First-principles data

AgAuBaF6 (C2) / r²SCAN / elastic constant (C44) 0.2 GPa / elastic constant (C55) 11.6 GPa / elastic constant (C66) 2.4 GPa / elastic constant (C15) 1.8 GPa / elastic constant (C25) 1.4 GPa / elastic constant (C35) 0.1 GPa
Ca(HSeO4)2·H2O (P21/c) / r2SCAN+rVV10 / elastic constant (C11) 77.1 GPa / elastic constant (C12) 14.9 GPa / elastic constant (C13) 30.5 GPa / elastic constant (C22) 60.0 GPa / elastic constant (C23) 17.9 GPa / elastic constant (C33) 93.0 GPa
C6H5N5 (Cc) / r2SCAN+rVV10 / elastic constant (C46) 13.1 GPa
CdCu2S4Si (Pmn21) / r²SCAN / elastic constant (C11) 125 GPa / elastic constant (C12) 62.7 GPa / elastic constant (C13) 54.6 GPa / elastic constant (C22) 116 GPa / elastic constant (C23) 49.3 GPa / elastic constant (C33) 151 GPa
GeLa3S2 (P-3m1) / r2SCAN+rVV10 / elastic constant (C11) 126 GPa / elastic constant (C12) 40.5 GPa / elastic constant (C13) 53.7 GPa / elastic constant (C33) 98.2 GPa / elastic constant (C44) 57.7 GPa / elastic constant (C14) 20.4 GPa
Nb2PdTe4 (C2/m) / r²SCAN / elastic constant (C11) 122 GPa / elastic constant (C12) 51.2 GPa / elastic constant (C13) 42.4 GPa / elastic constant (C22) 105 GPa / elastic constant (C23) 54.5 GPa / elastic constant (C33) 144 GPa
CeCo9Si4 (I4/mcm) / r²SCAN / elastic constant (C11) 270 GPa / elastic constant (C12) 212 GPa / elastic constant (C13) 117 GPa / elastic constant (C33) 317 GPa / elastic constant (C44) 80.0 GPa / elastic constant (C66) 79.7 GPa
C15H13N3O2 (P-1) / r2SCAN+rVV10 / elastic constant (C45) 1.7 GPa / elastic constant (C46) 0.5 GPa / elastic constant (C56) -0.8 GPa
I12K4OTi4 (Cm) / r2SCAN+U+rVV10 / elastic constant (C11) 31.4 GPa / elastic constant (C12) 9.5 GPa / elastic constant (C13) 12.5 GPa / elastic constant (C22) 27.4 GPa / elastic constant (C23) 9.2 GPa / elastic constant (C33) 30.7 GPa
Al5Cu6Zn (Immm) / r²SCAN / elastic constant (C44) 83.5 GPa / elastic constant (C55) 4.4 GPa / elastic constant (C66) 82.8 GPa
Dy2Be2GeO7 (P-421m) / r²SCAN / elastic constant (C11) 298 GPa / elastic constant (C12) 130 GPa / elastic constant (C13) 94.1 GPa / elastic constant (C33) 294 GPa / elastic constant (C44) 78.9 GPa / elastic constant (C66) 105 GPa
CrRu6Sc5 (Immm) / r²SCAN / elastic constant (C44) 58.3 GPa / elastic constant (C55) 93.4 GPa / elastic constant (C66) 59.4 GPa